a mean-field microkinetic model on optB88-vdW//rev-vdW-DF2 (worse than guessing on published processes) run on Rh(acac)3/(CH3)2NNH2 thermal ALD process for Rh on Rh(111), doses: 10 Pa for 2 s then 100 Pa for 10 s, with 5 s purges, acac: acetylacetonate (remark: this model missed its lab check; the model has no sink for the precursor's carbon, so any that stays limits growth; no growth of Rh, with solid C favoured; that may be false, as this functional puts deposition too far uphill; not yet steady) finished: net GPC (Rh, 100 °C) = 0.00 atoms/nm²